DFT results

We ran PET-OMat-S (machine-learned potential) on neutral V_Rh (5-fold site) in Rh2CaGe2 (P4/nmm, No. 129) (30-atom simulation cell, with respect to the elemental phases) and found that its formation enthalpy is 1.4 eV.
We ran EAM (force field) on Cu6Ag(11-20) surface (R-3, No. 148) (6.8 Å thick film) and found that its surface energy per unit area is 1.3 J m⁻².